DFT results

We ran DD-r2SCAN on Ge substituting for Hf (Ge_Hf) in zircon-type HfSiO4 (most stable geometry for each charge state) (remark: not checked against measurements) and found that its relaxation volume in charge state 0 is -9.0 Å3, its biaxial strain coefficient of the formation energy, (001) plane, tensile strain positive, charge state q = 0 is 348 meV/%, its minimum ∂E_form/∂ε over orientations, uniaxial tension along [100] with lateral relaxation, charge state 0 is 143 meV/% and its strain derivative of the defect formation energy for uniaxial stress along [100] (tensile strain positive), charge state 0, maximum over defect orientations is 187 meV/%.

We ran DD-r2SCAN on a Li–F defect pair (Li_Zn–F_i) in InGaZnO4 (P2/m) (cation-ordered phase, lowest-total-energy configuration at each defect charge) (remark: the pair may not be bound; not checked against measurements) and found that its defect relaxation volume in charge state -2 at EF = E_VBM is 4.8 Å3, its trace of the relaxation volume tensor for q = -2, EF at the CBM is -2.5 Å3, its change in formation energy per unit tensile biaxial strain in the (001) plane for charge state -2 with the Fermi level at the valence band maximum is -270 meV/% and its dE^f/dε under [100] uniaxial tension, charge state -2, EF = EV is -57 meV/%.

When antimony at a substitutional silicon site at the extrinsic stacking fault on the (111) plane in Si (Fd-3m) (defect charge 0, associated charge carrier included, high-doping limit) is calculated with r2SCAN (VASP), the relaxation volume far from the fault is 9.6 Å3.

We ran DD-r2SCAN on a B–vacancy defect pair (B_C–V_C) in 4H-SiC (most stable geometry for each charge state) (remark: not checked against measurements) and found that its relaxation volume in charge state 0 is 3.5 Å3, its biaxial strain coefficient of the formation energy, (001) plane, tensile strain positive, charge state q = 0 is -56 meV/%, its minimum ∂E_form/∂ε over orientations, uniaxial tension along [100] with lateral relaxation, charge state 0 is -64 meV/% and its strain derivative of the defect formation energy for uniaxial stress along [100] (tensile strain positive), charge state 0, maximum over defect orientations is 53 meV/%.